DFT results

crystal; space group; system; method; remark; result
Li4Mg4As3P; #215; -; PBEsol+D3(BJ); -; hole mass (harmonic mean over directions) 0.299 m_e
ordered SnS1.5Se0.5; #8; -; r2SCAN+D3(BJ); doubtful; hole mass (harmonic mean over directions) 0.549 m_e
YAl3P2N2; #8; -; PBE; -; "hole mass (harmonic mean over directions) 0.531 m_e; energy of mixing from YAl3N4 and YAl3P4 in the Cm structure 44.08 meV/atom"
Na3TaNb2O9; #38; -; r²SCAN; doubtful; hole mass (harmonic mean over directions) 1.634 m_e
Hf3S4Se2; C2/m; -; rev-vdW-DF2; -; hole mass (harmonic mean over directions) 0.611 m_e
Cd2In2AlGaO8; #12; -; revPBE+D3(BJ); doubtful; hole mass (harmonic mean over directions) 1.440 m_e
1T-SnSe2; P-3m1; sheet, 2 layers; r²SCAN; -; hole mass (harmonic mean over directions) 0.336 m_e
ordered Bi2S1.5Se1.5; #12; -; PBE+D3(BJ); doubtful: the gap is so narrow that the bands may be inverted; hole mass (harmonic mean over directions) 0.167 m_e
LaYH6O6; #174; -; WC; -; hole mass (harmonic mean over directions) 0.965 m_e
KScBr4; #65; -; PBE; -; hole mass (harmonic mean over directions) 2.707 m_e
InAl2GaO6; #8; -; PBEsol; -; "hole mass (harmonic mean over directions) 3.175 m_e; energy of mixing from InGa3O6 and InAl3O6 in the Cm structure 3.925 meV/atom"
NbMoReS6; #8; sheet, 3-layer; r2SCAN+D3(BJ)-ATM; -; hole mass (harmonic mean over directions) 1.129 m_e
Hf3S5Se; R3; sheet, 2 layers; r2SCAN+D3(BJ); -; hole mass (harmonic mean over directions) 0.267 m_e
Y2ScAlO6; #187; -; WC; -; hole mass (harmonic mean over directions) 1.405 m_e
Si3GeN4O2; #1; -; WC; doubtful; hole mass (harmonic mean over directions) 2.806 m_e
AuBr; P42/ncm; sheet, 4 layers; PBE+D3; doubtful; hole mass (harmonic mean over directions) 0.699 m_e